Computed values

When H3PO4-assisted water attack on the H-rich nitride or polysilazane model cluster SiH(NH2)2-NHSiH3 in the aqueous phase with rupture of the Si–N bond (3 additional explicit H₂O, etchant at 1 mol L⁻¹, associative reaction path) is calculated with ωB97M-V/C-PCM//B3LYP-D4 (remark: this method missed its lab check; no saddle was found, so a constrained structure stands in for it), the Gibbs energy of the eighth transition state relative to the separated reactants (Si-N breaks, 25 °C) is -19.7 kJ/mol.